## TiTaIr2Co4 (space group Pmm2), neutral Ta-on-Ti antisite, 32-atom cell
r2SCAN+rVV10 results
mean density of states in a window of roughly ±0.4 eV centred on E_F: 0.784 states/eV per atom